Task: estimate the r²SCAN result for zinc-blende gallium phosphide.
Answer: calculated largest energy gap near the Fermi level 1.842 eV and calculated occupied-unoccupied gap 1.842 eV
In the lab, it shows a band gap of 2.26 eV (zinc blende, indirect).

Task: estimate the DFT-LDA result for SnPbGe2Bi4Te10 [P1, No. 1] (remark: doubtful: it includes the strain energy of another functional's geometry).
Answer: excess enthalpy over a mechanical mixture of P1 SnGeBi2Te5 and P1 PbGeBi2Te5 0.313 meV/atom

Task: estimate the DFT-LDA result for niobium disilicide [P3_212, No. 153] (remark: doubtful: the average over energy may be far from the value at the Fermi level itself, and can even change the other way).
Answer: DOS near EF (about ±0.4 eV) 0.322 states/eV per atom

Task: estimate the GGA-PBE result for the C_N defect in ZrAlN2 [P-3m1, No. 164] (with 25% carbon).
Answer: a-axis lattice constant 3.082 angstrom, c-axis length 5.374 angstrom, average nearest-neighbor distance at the 6-coordinate dopant site 2.214 angstrom and volumetric strain based on volume per atom 4.065 %

Task: estimate the MACE-MPA-0 (machine-learned potential) result for ordered Ge0.5Si0.5O2 [C2, No. 5].
Answer: E_form -2.39 eV/atom

Q: What does GGA-PBE give for a (100)-oriented monoclinic aluminum niobate surface (thickness t = 17.4 Å)?
A: The electron affinity χ is 4.43 eV.

Q: What does r²SCAN give for the F_O defect (next to 3 V) in Al3V3C4O4 [Pm, No. 6] (with 12.5% fluorine)?
A: The DOS near EF (about ±0.4 eV) is 0.205 states/eV per atom, the spin polarisation near the Fermi level is 65.49 %, the total magnetic moment per cell is 6.122 μB and the largest atomic spin magnetic moment is 1.304 μB.

Q: What does GGA-PBEsol give for the N_O defect (site 2 of 3) in ordered Hf0.25Ti0.75O2 [C222, No. 21] (1 of 24 replaced)?
A: The largest atomic spin magnetic moment is 0.474 μB.

Task: estimate the GGA-PBE result for the (110) surface of VNiP [F-43m] (7.6 Å film).
Answer: DOS near EF (about ±0.2 eV) 1.036 states/eV per atom, spin polarisation near the Fermi level 52.22 % and largest atomic spin magnetic moment 2.096 μB

Task: estimate the r²SCAN result for the Si_Co^0 defect in Co3NiSi8 [Pm-3m, No. 221] (24 atoms per supercell, pure elements as reference) (remark: doubtful: it includes the strain energy of another functional's geometry).
Answer: energy of formation 3.35 eV

Q: What does PBE0 give for TaNbO5 [P1, No. 1]?
A: The calculated largest energy gap near the Fermi level is 4.878 eV and the calculated occupied-unoccupied gap is 4.878 eV.

Task: estimate the HSE06@PBE result for a (010)-oriented K2NaAlAs2 surface [Ibam, No. 72] (thickness t = 15.1 Å).
Answer: calculated electronic band gap 1.30 eV

Q: What does r²SCAN give for wurtzite gallium antimonide [P6_3mc, No. 186]?
A: The average volume per atom is 28.8 Å3/atom.

Task: estimate the GGA-PBEsol result for a (110)-oriented slab of silica (thickness ≈ 12 Å, Se substituted for the outermost O) (remark: doubtful).
Answer: DOS near EF (about ±0.2 eV) 0.091 states/eV per atom

Task: estimate the rSCAN result for the Ti_Hf^0 defect in ordered Hf0.5Ti0.5C [R-3m, No. 166] (28 atoms per supercell, pure elements as reference) (remark: doubtful: it includes the strain energy of another functional's geometry).
Answer: energy of formation 0.41 eV

Q: What does r²SCAN give for Cd substituting for Ag in AgAl6 [R-3] (1 in 4)?
A: The DOS near EF (about ±0.4 eV) is 0.361 states/eV per atom.